Task: estimate the r²SCAN result for Mg2Au4InSn (R-3m, No. 166).
Answer: reflectance at a wavelength of 450 nm 82 %, reflectance at a wavelength of 550 nm 81 %, reflectance at a wavelength of 633 nm 82 % and reflectance at a wavelength of 650 nm 81 %

Q: What does r2SCAN+rVV10 give for La8PSe4S3 (R-3m)?
A: The reflectance at a wavelength of 450 nm is 17 %, the reflectance at a wavelength of 550 nm is 11 %, the reflectance at a wavelength of 633 nm is 36 % and the reflectance at a wavelength of 650 nm is 44 %.